Calculated properties

In4Au2YCa in Amm2
functional: DFT (r2SCAN)
5p orbital population per In atom (occupied states): 2.4
EF-referenced center of mass of the occupied In 5p partial DOS: -3.14 eV

Rb2HfBr2Cl4 in I4/mmm
functional: r2SCAN+rVV10
n-type DOS effective mass: 5.4 m_e
CB effective density of states at room temperature: 3.1e+20 cm⁻³
energy difference between the first and second conduction bands: 0.00 eV
valence-band hole effective mass: 1.6 m_e
m*_DOS,h: 4.1 m_e
effective density of states for holes at room temperature: 2.1e+20 cm⁻³